## V4Ru4Ni5 (No. 87), (100) facet, 9.2 Å thick layer
r²SCAN+rVV10 results
DOS within ~0.2 eV of E_F: 0.840 states/eV per atom

## Mg3Au2In (P4/mmm), (101) surface, 9.5 Å film
hybrid DFT (HSE06) results
calculated energy gap: 0.0 eV

## Cd4SiSe6 (Cc), In substituting for Si, 1 in 4
DFT (r2SCAN) results
unit-cell parameter a: 12.96 Å
length of lattice vector b: 7.441 Å
unit cell dimension c: 13.08 Å
average distance from the dopant site to its 4 nearest neighbors: 2.544 Å
relative change in volume per atom: 1.135 %

## BaIrRhB2 (No. 119)
DFT (LDA) results
DOS within ~0.2 eV of E_F: 0.248 states/eV per atom

## Cs2CaI4 (I4/mmm), (100) surface, 15.1 Å film
hybrid DFT (HSE06) results
calculated direct gap E_g,dir: 4.635 eV

## Y2CdSe4 (No. 141), chlorine atom occupying a selenium lattice site, substituted fraction x = 1/16
DFT (r2SCAN) results
calculated widest DOS gap near the Fermi level E_F: 1.214 eV
calculated occupied-unoccupied gap: 0.000 eV

## RhPtGe (No. 216)
DFT (PBEsol) results
bulk elastic modulus: 211 GPa

## Y2RhGa3 (No. 194)
DFT (PBEsol) results
C33: 219.6 GPa
C44: 72.53 GPa
VRH Poisson's ratio: 0.256
polycrystalline P-wave velocity: 5.003 km s⁻¹
v_t (polycrystal): 2.867 km s⁻¹
Debye temperature derived from elastic moduli: 360.3 K

## AlGa2S3 (No. 8)
PET-OMAD-S+D3(BJ) (machine-learned potential) results
Voigt–Reuss–Hill shear modulus: 21.50 GPa
Hill Young's modulus E_H: 53.64 GPa
largest normal-mode wavenumber at the simulation cell's Brillouin-zone center: 449.0 cm-1
ΔE_mix vs. C2/m GaS and C2/m AlS: -9.932 meV atom⁻¹
VRH Poisson's ratio: 0.247

## BaLaPd2P2 (No. 164)
hybrid DFT (HSE06) results
remark: doubtful: it includes the strain energy of another functional's geometry
ΔE_f: -1.3 eV atom⁻¹

## MnZn2N3 (No. 36), (110) facet, 9.4 Å thick layer
hybrid DFT (HSE06) results
remark: not the ground state; doubtful
calculated energy gap: 1.1 eV

## Mg6STe3Se2 (No. 12)
DFT (r2SCAN) results
bulk elastic modulus: 57 GPa

## La5As4Bi (R-3m), (11-20) surface, 4.4 Å film
hybrid DFT (HSE06) results
electron affinity (EA): 2.6 eV

## Ti5Al2N3 (R-3m)
DFT (r2SCAN) results
unit-cell parameter a: 2.978 Å
unit cell dimension c: 48.19 Å

## CsRbNaAs (No. 186)
MACE-MPA-0 (machine-learned potential) results
Voigt–Reuss–Hill shear modulus: 5.30 GPa
Hill Young's modulus E_H: 13.16 GPa
largest normal-mode wavenumber at the simulation cell's Brillouin-zone center: 133.5 cm-1
ΔE_mix vs. P63/mmc Rb2NaAs and P63/mmc Cs2NaAs: 7.487 meV atom⁻¹
VRH Poisson's ratio: 0.242
polycrystalline P-wave velocity: 2.189 km s⁻¹

## Rb5CoTeO2 (No. 123), barium atom occupying a rubidium lattice site (10-fold site), substituted fraction x = 1/20
DFT (r2SCAN) results
unit-cell parameter a: 5.702 Å
unit cell dimension c: 9.065 Å
average distance from the dopant site to its 2 nearest neighbors: 2.596 Å
relative change in volume per atom: -0.502 %